{"formula": "MoZr₂Y₁₂LaO₂₄", "sg": "R-3, No. 148", "xc": "r²SCAN", "formation energy from the elements [eV atom⁻¹]": -3.6}
{"formula": "cubic Laves phase Fe₂Sc", "xc": "r²SCAN", "formation energy from the elements [eV atom⁻¹]": -0.2}